Ni<sub>2</sub>PtCo<sub>3</sub>Mn<sub>2</sub> [Pmm2]; MACE-MPA-0 (machine-learned potential); bulk modulus B: 178 GPa
Mg<sub>2</sub>Sb<sub>2</sub>O<sub>7</sub> [P-1]; SevenNet-0+D3(BJ) (machine-learned potential) (remark: doubtful); bulk modulus B: 103 GPa
ordered NaBr<sub>0.5</sub>I<sub>0.5</sub> [P4/mmm]; DFT-LDA; bulk modulus B: 23 GPa
Ga4As3P [P-43m]; PET-OMAD-S (machine-learned potential); bulk modulus B: 67 GPa
V2Pd2GeSi [Pmc21], on the lattice of Ta2Pd2GeSi; r2SCAN meta-GGA; bulk modulus B: 101 GPa
PbCdLa [P6<sub>3</sub>mc]; PET-MAD-S 1.6 (machine-learned potential); bulk modulus B: 55 GPa
Al<sub>4</sub>Ni<sub>2</sub>CuPt [Amm2]; MACE-MPA-0 (machine-learned potential) (remark: doubtful: it relaxed to a cell whose proportions differ from the given one's by over 8%); bulk modulus B: 162 GPa
ZnAlAg<sub>2</sub>Pd<sub>4</sub> [P4/mmm]; r2SCAN meta-GGA; bulk modulus B: 146 GPa
PbGeSi<sub>4</sub>N<sub>8</sub> [I-4]; HSE06 hybrid DFT; bulk modulus B: 233 GPa
ordered ScTe<sub>0.5</sub>Se<sub>0.5</sub> [P4/mmm]; r2SCAN meta-GGA; bulk modulus B: 75 GPa
MoPt3 [R-3m]; DFT (PBEsol); bulk modulus B: 285 GPa
CdPt<sub>2</sub>Cr [P4/mmm]; DFT (PBEsol); bulk modulus B: 188 GPa